Calculated properties

## SrAgScTe₃ [No. 11]
r2SCAN+rVV10 results
K/G: 2.18
longitudinal speed of sound: 3.36 km/s
transverse speed of sound: 1.79 km/s
mean acoustic wave velocity: 2.00 km/s
ΘD: 194 K
minimum phonon thermal conductivity: 0.41 W m⁻¹ K⁻¹

## Ti2CrCo [P4/mmm]
DFT-r2SCAN results
electronic DOS at the Fermi energy: 0.86 per eV per atom

## Ta₃V₂Ga₃ [No. 193]
DFT-r2SCAN results
N(EF) with SOC: 0.46 per eV per atom

## Rb2HfI2Cl4 [I4/mmm]
r2SCAN+rVV10 results
E_form: -2.02 eV/atom